Ca2Zn (I4/mcm) was studied in r2SCAN meta-GGA, where its quadrupole coupling size (Zn) equals 2.19 MHz and its highest NQR line (Zn) equals 0.658 MHz.

HfTaC (P3m1, #156) was studied in r2SCAN meta-GGA, where its quadrupole coupling size (Ta) equals 308 MHz, its highest NQR line (Ta) equals 66.1 MHz, its field gradient Vzz (C) equals 0.07 ×10²¹ V/m² and its field gradient's asymmetry (C) equals 0.00.

Within r2SCAN meta-GGA, CaSc2Cu9 (R-3m) is found to have a quadrupole coupling size (Sc) of 1.22 MHz and a highest NQR line (Sc) of 0.261 MHz.

Within r2SCAN meta-GGA, BaMnFeAs₂ (I4̄m2, #119) is found to have a quadrupole coupling size (Mn) of 27.8 MHz, a highest NQR line (Mn) of 8.35 MHz, a field gradient Vzz (Fe) of 7.97 ×10²¹ V/m², a field gradient's asymmetry (Fe) of 0.28, a field gradient Vzz (As) of 5.19 ×10²¹ V/m² and a field gradient's asymmetry (As) of 0.81.

C₁₆H₁₀ClNO₂ (P1̄, #2) was studied in r²SCAN+rVV10, where its quadrupole coupling size (Cl) equals 70.6 MHz and its highest NQR line (Cl) equals 35.5 MHz.

Within r2SCAN meta-GGA, TiCo₂Pt (P4/mmm, #123) is found to have a quadrupole coupling size (Co) of 53.5 MHz and a highest NQR line (Co) of 11.5 MHz.

RaCaGdBiO₆ (C2/c, #15) was studied in r2SCAN meta-GGA, where its quadrupole coupling size (Bi) equals 110 MHz and its highest NQR line (Bi) equals 18.4 MHz.

ScZrCu (Fmmm, #69) was studied in r2SCAN meta-GGA, where its quadrupole coupling size (Zr) equals 54.0 MHz, its highest NQR line (Zr) equals 16.2 MHz, its field gradient Vzz (Cu) equals 7.60 ×10²¹ V/m², its field gradient's asymmetry (Cu) equals 0.69, its quadrupole coupling size (Cu) equals 40.4 MHz and its highest NQR line (Cu) equals 21.8 MHz.

BaAg₂SiSe₂S₂ (Fmm2, #42) was studied in r²SCAN+rVV10, where its quadrupole coupling size (S) equals 15.7 MHz and its highest NQR line (S) equals 8.69 MHz.

Mo₂CrSi (P4₂/mmc, #131) was studied in r2SCAN meta-GGA, where its quadrupole coupling size (Cr) equals 6.61 MHz, its highest NQR line (Cr) equals 3.30 MHz, its field gradient Vzz (Si) equals 1.82 ×10²¹ V/m² and its field gradient's asymmetry (Si) equals 0.44.

Within r2SCAN meta-GGA, Ti2IrPdCu2Al2 (P-4m2) is found to have a quadrupole coupling size (Pd) of 11.8 MHz, a highest NQR line (Pd) of 3.55 MHz, a field gradient Vzz (Al) of 0.35 ×10²¹ V/m², a field gradient's asymmetry (Al) of 0.73, a quadrupole coupling size (Al) of 1.24 MHz and a highest NQR line (Al) of 0.343 MHz.

Within r2SCAN meta-GGA, MoRh₃Ga₂ (P4/mmm, #123) is found to have a quadrupole coupling size (Ga) of 7.41 MHz and a highest NQR line (Ga) of 3.71 MHz.

Within r2SCAN meta-GGA, Pd3Au3In (R-3m) is found to have a quadrupole coupling size (In) of 337 MHz and a highest NQR line (In) of 56.2 MHz.

BaCuTe2S4 (I-42m) was studied in r2SCAN meta-GGA, where its quadrupole coupling size (Cu) equals 8.37 MHz, its highest NQR line (Cu) equals 4.19 MHz, its field gradient Vzz (Te) equals -74.3 ×10²¹ V/m², its field gradient's asymmetry (Te) equals 0.00, its field gradient Vzz (S) equals 15.8 ×10²¹ V/m² and its field gradient's asymmetry (S) equals 0.53.

MgPt₂In (Pmm2, #25) was studied in r2SCAN meta-GGA, where its quadrupole coupling size (In) equals 107 MHz and its highest NQR line (In) equals 17.8 MHz.

ScZr2Ni9 (R-3m) was studied in r2SCAN meta-GGA, where its quadrupole coupling size (Zr) equals 7.87 MHz and its highest NQR line (Zr) equals 2.36 MHz.

Within r²SCAN+rVV10, Ru₂Re(NH₃)₁₀Cl₁₀ (C2/m, #12) is found to have a quadrupole coupling size (Re) of 343 MHz and a highest NQR line (Re) of 91.6 MHz.

SrNiAl₄ (Pmma, #51) was studied in r2SCAN meta-GGA, where its quadrupole coupling size (Ni) equals 6.04 MHz and its highest NQR line (Ni) equals 3.39 MHz.

Within r2SCAN meta-GGA, NaBaScF₆ (P3̄1c, #163) is found to have a quadrupole coupling size (Ba) of 16.1 MHz, a highest NQR line (Ba) of 8.04 MHz, a field gradient Vzz (Sc) of 0.44 ×10²¹ V/m², a field gradient's asymmetry (Sc) of 0.00, a quadrupole coupling size (Sc) of 2.37 MHz and a highest NQR line (Sc) of 0.507 MHz.

Ba₂Mg₁₅Zn₂ (R3̄m, #166) was studied in r2SCAN meta-GGA, where its quadrupole coupling size (Zn) equals 4.26 MHz and its highest NQR line (Zn) equals 1.28 MHz.

Within r²SCAN+rVV10, La₆Ge₂AsSe₃ (C2/m, #12) is found to have a quadrupole coupling size (As) of 12.4 MHz and a highest NQR line (As) of 6.53 MHz.

NaScVCl₆ (P3̄1c, #163) was studied in r²SCAN+U, where its quadrupole coupling size (Sc) equals 0.944 MHz, its highest NQR line (Sc) equals 0.202 MHz, its field gradient Vzz (V) equals -0.052 ×10²¹ V/m², its field gradient's asymmetry (V) equals 0.00, its quadrupole coupling size (V) equals 0.065 MHz and its highest NQR line (V) equals 0.014 MHz.

CuGeP2 (I-42d) was studied in r2SCAN meta-GGA, where its quadrupole coupling size (Ge) equals 0.944 MHz, its highest NQR line (Ge) equals 0.157 MHz, its field gradient Vzz (P) equals -5.74 ×10²¹ V/m² and its field gradient's asymmetry (P) equals 0.85.

Within r2SCAN meta-GGA, Li₂Ba₂UO₆ (R3̄m, #166) is found to have a quadrupole coupling size (Ba) of 31.8 MHz, a highest NQR line (Ba) of 15.9 MHz, a field gradient Vzz (U) of -46.0 ×10²¹ V/m², a field gradient's asymmetry (U) of 0.00, a field gradient Vzz (O) of -0.90 ×10²¹ V/m² and a field gradient's asymmetry (O) of 0.49.